Calculated properties

[HSE06 on r2SCAN geometries] amorphous oxide with a metal composition of In:Ga:Zn = 2:3:1, Ga atom (bonded to 4 O at 1.84 to 1.88 Å), melt-quench model no. 2, without defects (remark: such values missed their lab check; a learned potential made the glass): ⁷¹Ga NMR quadrupolar coupling parameter C_Q = 13.6 MHz
[r2SCAN molecular dynamics] MgO in Fm3̄m, PKA on the Mg sublattice, PKA coordinated by 6 O, 184-atom supercell, 0 K, recoil about 3° off [110] and 43° from the direction to a bonded neighbor, impact parameter 0.1 Å with the Mg atom 3.0 Å ahead, single trajectory, PKA energy 35.7 eV: E_pot(t = 3.34 fs) − E_pot(perfect crystal) = 2.17 eV, E_pot(t = 4.69 fs) − E_pot(perfect crystal) = 4.38 eV, E_pot(t = 6.76 fs) − E_pot(perfect crystal) = 8.59 eV, E_pot(t = 10.54 fs) − E_pot(perfect crystal) = 14.98 eV, E_pot(t = 15.17 fs) − E_pot(perfect crystal) = 18.23 eV, E_pot(t = 23.27 fs) − E_pot(perfect crystal) = 16.68 eV
[r2SCAN] NTi in Fm3̄m, under uniaxial tension along [100], all other stress components relaxed (remark: past the first instability in r2SCAN): d_min(Ti–N) at peak stress (neighbor pairs of the unstrained lattice) = 2.07 Å, maximum Ti–N bond length at peak stress (bonds as defined in the unstrained crystal) = 2.43 Å
[TASK] near-interfacial V_O in an amorphous HfO₂/In₃GaZn₂O₈ bilayer, both layers amorphous, site in the amorphous In₃GaZn₂O₈ film, 2.5 Å off interface 1, bonds to 3 indium and 1 zinc (remark: one site in one model; a lower structure may be missing; the same calculation in HSE06 missed its lab check): effective correlation energy U_eff at charge state +1 = -0.30 eV
[PBEsol] polar orthorhombic HfO₂ (S.G. 29, Pca21), 4.69% O site vacancies, uncompensated, Hf₃₂O₆₁ cell, zero applied stress, homogeneous P reversal with polar → spacer and spacer → polar layer transformation (remark: the same calculation in r2SCAN+rVV10 missed its lab check; real films switch at far lower fields): theoretical intrinsic coercivity from the steepest slope of the polarization-reversal path, forward = 18.3 MV/cm, intrinsic coercive field from max. dE/dP along the path, backward switching = 12.4 MV/cm
[PBEsol] polar Pca2₁ phase of ZrO₂ with 6.25 cat.% Gd and compensating vacancies on 1.56% of O sites, biaxially strained (-1%) (001) film, single Zr₃₀Gd₂O₆₃ SQS, coherent polarization reversal, O-crossing path through Pbcm (cation planes traversed) (remark: the same calculation in r2SCAN+rVV10 missed its lab check; real films switch at far lower fields): theoretical intrinsic coercivity from the steepest slope of the polarization-reversal path, forward = 17.0 MV/cm, intrinsic coercive field from max. dE/dP along the path, backward switching = 16.0 MV/cm
[r2SCAN+rVV10] free-standing (100) film of 7 cation layers cut from body-centred tetragonal (P42/mnm) AlN, clean slab, indexed to a 5.3 × 5.3 × 3.1 Å bulk cell (remark: not checked against measurements): mean nearest-neighbor cation–anion distance in cation layer 1 from the surface (two-face average) = 1.831 Å, mean nearest-neighbor cation–anion distance in cation layer 2 from the surface (two-face average) = 1.874 Å, mean nearest-neighbor cation–anion distance in cation layer 3 from the surface (two-face average) = 1.880 Å, mean nearest-neighbor cation–anion distance in cation layer 4 from the surface (two-face average) = 1.881 Å
[rev-vdW-DF2] CCHCHCHC on Al/Sc-terminated Al₃Sc(111): net charge of the adsorbed species by Bader analysis = -3.16 e, work function change upon adsorption at one adsorbate per 1.16 nm² = -0.21 eV, harmonic ν_max of the adsorbate = 3068 1/cm
[r2SCAN] zinc blende Ga₀.₇₅Sc₀.₂₅N doped with 33.3% Al on the cation sites, σ = 0, single SQS configuration, Ga₂₀Al₁₆Sc₁₂N₄₈ (remark: not checked against measurements): ΔE vs. wurtzite (B4) = 64.2 meV per formula unit
[RPBE on rescaled rev-vdW-DF2 geometries] Zn substituting for one Al atom in the top layer of Al/Ni-terminated NiAl(110) (remark: the same calculation in rev-vdW-DF2 missed its lab check on pure metals): E_sub (Zn replacing Al, solid Zn and Al as references) = 0.59 eV, segregation energy relative to the equivalent site 4.2 Å below the surface (negative if this site is favored) = -0.18 eV
[HSE06] beta-N₄Si₃ in P6₃/m, boron-carbon pair (B_Si–C_Si), most stable geometry for each charge state (remark: its two charges lie on unlike sites or axes; not checked against measurements): E(+1/0) - E_VBM = 0.59 eV, linear pressure coefficient of ε(+1/0) − E_VBM = -8 meV/GPa, rate of change with pressure of EC − ET for the (+1/0) level = 21 meV/GPa
[LC-ωPBE-D3(BJ)/SMD//B3LYP-D4] Sc-O bond breaking by HF(aq) plus H₃O⁺(aq) in Sc₂O₃ modeled as a ScF₂(H₂O)-OSc(OH)₂(H₂O) cluster, with 3 extra explicit solvent waters and 1 molar etchant (already assembled), an alternative to the lowest-lying pathway found, new ligand first attaches to the metal center (remark: this method missed its lab check; the metal has fewer neighbors than in many solids, so may react far more easily than its film; the metal may hold too few waters; ωB97M-V's barriers on metals are below measured ones; forms with a further bridge, which can be much lower, were left out): maximum Gibbs energy rise from the reactants or any minimum to a later transition state at 25 °C = 42.2 kJ mol⁻¹
[rev-vdW-DF2//r2SCAN+rVV10] otherwise clean 2×1 surface of fully strained Si₀.₅Ge₀.₅(001) on Si, in-plane strain −2.0%, reaction SiH3* → SiH2* + H* (decomposition of an adsorbed fragment; the group's H moves to a surface Si atom that is three or more bonds from its site, and its Si atom bonds to a surface Ge atom that is two bonds from its site) at the two atoms of one dimer (Si-SiH3 and Si-H), surface supercell of 2.36 nm² (remark: not checked against measurements; one random arrangement of the alloy; the reference surface relaxed to a lower form): reaction energy to the product, at the best site found = -0.22 eV
[RPBE-D3//r2SCAN+rVV10] SiH2(NHtBu)2 adsorbed on α-cristobalite SiO2(101) with 4.9 single silanols per nm², molecular adsorption, coverage 0.61 nm⁻² (remark: the same calculation in r2SCAN+rVV10 missed its lab check): E_ads (negative for stable adsorption) = -1.07 eV
[HISS] interstitial oxygen in amorphous Ga₂O₃, where at net charge 0 the defect is a peroxide dumbbell, its two O ends bound to Ga at 1.92/2.08 Å and 1.89/2.10 Å respectively (remark: a learned potential made the glass; not checked against measurements, and a related check on crystals missed; a single hole may be bound too weakly; one site in one model; includes a lasting rearrangement of the glass): effective U of the defect = -0.56 eV
[r2SCAN] amorphous oxide with a metal composition of In:Ga:Zn = 3:1:1, O atom (bonded to 2 In and 1 Ga; 2.88 Å from the defect) at an O vacancy holding two H (charge +2; as one H on metal and a hydroxyl; the missing O was bonded to 2 In and 2 Zn; nearest metals In at 2.0 Å, Zn at 2.2 Å, In at 2.4 Å, Zn at 2.7 Å and Zn at 3.1 Å) (remark: not checked against measurements; a learned potential made the glass; without the cell's charged background, about 0.2 eV higher per unit of positive charge; with the core hole its sign may differ): initial-state O 1s core-level binding energy shift relative to the O average in the defect-free film = 0.25 eV, initial-state O 1s core-level binding energy shift relative to the same atom in the defect-free structure = 0.18 eV